CdIn2Se4 (I-42m), at 300 K by r2SCAN+rVV10 -> κ$_{ph}$ 4.3 W/m·K, lattice thermal conductivity without isotope scattering 4.4 W/m·K, κ$_L$ at 100 nm grain size 2.7 W/m·K, lattice thermal diffusivity (D$_{lat}$) 3.1 mm²/s, heat capacity at constant volume (C$_v$) 1.40 MJ/(m³ K), heat-capacity-weighted relative anharmonic linewidth (% of phonon frequency) 1.1
ZnPrSbO (P4/nmm), temperature: 300 K by DFT (r2SCAN) -> κ$_{ph}$ 3.6 W/m·K, lattice thermal conductivity without isotope scattering 3.6 W/m·K, κ$_L$ at 100 nm grain size 2.6 W/m·K, lattice thermal diffusivity (D$_{lat}$) 2.0 mm²/s, heat capacity at constant volume (C$_v$) 1.80 MJ/(m³ K), heat-capacity-weighted relative anharmonic linewidth (% of phonon frequency) 2.4
Cu4ZrTe4 (I-42m), at 300 K by r2SCAN+rVV10 -> κ$_{ph}$ 3.5 W/m·K, lattice thermal conductivity without isotope scattering 3.5 W/m·K, κ$_L$ at 100 nm grain size 2.0 W/m·K, lattice thermal diffusivity (D$_{lat}$) 2.1 mm²/s, heat capacity at constant volume (C$_v$) 1.63 MJ/(m³ K), heat-capacity-weighted relative anharmonic linewidth (% of phonon frequency) 2.3
Zr$_2$USr$_3$N$_6$ (C2/m), temperature: 600 K by DFT (r2SCAN) (remark: metallic, and in good metals electrons carry most of the heat; the lattice part leaves out scattering by electrons, so may be too high) -> κ$_{ph}$ 3.5 W/m·K, lattice thermal conductivity without isotope scattering 3.5 W/m·K, κ$_L$ at 100 nm grain size 2.8 W/m·K, lattice thermal diffusivity (D$_{lat}$) 1.3 mm²/s, heat capacity at constant volume (C$_v$) 2.63 MJ/(m³ K), heat-capacity-weighted relative anharmonic linewidth (% of phonon frequency) 5.1
YLaSe$_3$ (Pnma), temperature: 600 K by r2SCAN+rVV10 -> phonon thermal conductivity along the a axis 1.1 W/m·K, lattice thermal conductivity along [010] 1.7 W/m·K, κ$_{lat}$ (c axis) 0.89 W/m·K
YbCsS$_2$ (P6$_3$/mmc), temperature: 300 K by r2SCAN+rVV10 -> phonon thermal conductivity along the a axis 6.5 W/m·K, lattice thermal conductivity along [010] 6.5 W/m·K, κ$_{lat}$ (c axis) 3.0 W/m·K
Sr$_2$BaSb$_2$ (P$\bar{3}$m1), temperature: 600 K by r2SCAN+rVV10 -> κ$_{ph}$ 0.93 W/m·K, lattice thermal conductivity without isotope scattering 0.93 W/m·K, κ$_L$ at 100 nm grain size 0.77 W/m·K, lattice thermal diffusivity (D$_{lat}$) 0.95 mm²/s, heat capacity at constant volume (C$_v$) 0.98 MJ/(m³ K), heat-capacity-weighted relative anharmonic linewidth (% of phonon frequency) 4.9
MoTe$_2$ (P$\bar{6}$m2), temperature: 600 K by r2SCAN+rVV10 -> phonon thermal conductivity along the a axis 13 W/m·K, lattice thermal conductivity along [010] 13 W/m·K, κ$_{lat}$ (c axis) 0.51 W/m·K
stannite CuZn2GaSe4 (I-42m), at 300 K by DFT (r2SCAN) -> phonon thermal conductivity along the a axis 9.1 W/m·K, lattice thermal conductivity along [010] 9.1 W/m·K, κ$_{lat}$ (c axis) 9.9 W/m·K
Y$_2$S$_3$ (Pnma), temperature: 300 K by DFT (r2SCAN) -> κ$_{ph}$ 3.7 W/m·K, lattice thermal conductivity without isotope scattering 3.7 W/m·K, κ$_L$ at 100 nm grain size 2.8 W/m·K, lattice thermal diffusivity (D$_{lat}$) 2.1 mm²/s, heat capacity at constant volume (C$_v$) 1.76 MJ/(m³ K), heat-capacity-weighted relative anharmonic linewidth (% of phonon frequency) 1.6
VTiCrSe$_4$ (Cm), temperature: 300 K by DFT (r2SCAN) -> phonon thermal conductivity along the a axis 5.1 W/m·K, lattice thermal conductivity along [010] 7.1 W/m·K, κ$_{lat}$ (c axis) 5.7 W/m·K
NbCsO$_3$ (P2$_1$/c), temperature: 600 K by DFT (r2SCAN) -> phonon thermal conductivity along the a axis 1.0 W/m·K, lattice thermal conductivity along [010] 0.50 W/m·K, κ$_{lat}$ (c axis) 0.46 W/m·K
RuErBa$_2$O$_6$ (Fm$\bar{3}$m), temperature: 600 K by DFT (r2SCAN) -> κ$_{ph}$ 3.5 W/m·K, lattice thermal conductivity without isotope scattering 3.5 W/m·K, κ$_L$ at 100 nm grain size 2.8 W/m·K, lattice thermal diffusivity (D$_{lat}$) 1.3 mm²/s, heat capacity at constant volume (C$_v$) 2.73 MJ/(m³ K), heat-capacity-weighted relative anharmonic linewidth (% of phonon frequency) 4.0
Cr$_8$Mn$_3$ZnS$_{16}$ (R3m), temperature: 600 K by DFT (r2SCAN) -> κ$_{ph}$ 7.2 W/m·K, lattice thermal conductivity without isotope scattering 7.3 W/m·K, κ$_L$ at 100 nm grain size 4.3 W/m·K, lattice thermal diffusivity (D$_{lat}$) 3.3 mm²/s, heat capacity at constant volume (C$_v$) 2.20 MJ/(m³ K), heat-capacity-weighted relative anharmonic linewidth (% of phonon frequency) 1.4
Pd$_2$MnO$_6$ (P$\bar{3}$1m), temperature: 600 K by r2SCAN+rVV10 -> κ$_{ph}$ 44 W/m·K, lattice thermal conductivity without isotope scattering 46 W/m·K, κ$_L$ at 100 nm grain size 27 W/m·K, lattice thermal diffusivity (D$_{lat}$) 13 mm²/s, heat capacity at constant volume (C$_v$) 3.43 MJ/(m³ K), heat-capacity-weighted relative anharmonic linewidth (% of phonon frequency) 0.68
BeCu$_2$SiS$_4$ (I$\bar{4}$2m), temperature: 600 K by DFT (r2SCAN) -> phonon thermal conductivity along the a axis 4.7 W/m·K, lattice thermal conductivity along [010] 4.7 W/m·K, κ$_{lat}$ (c axis) 4.0 W/m·K